First-principles data

Compound; Space group; Functional; Highest magnetic moment on any atom [μ_B]; J_s [T]; Magnitude of the spin polarization at the Fermi level [%]; E(lowest non-FM order) − E(FM) [meV per magnetic atom]
Ce2SbTe; P4/mmm; r2SCAN+rVV10; 1.11; 0.20; 43; 4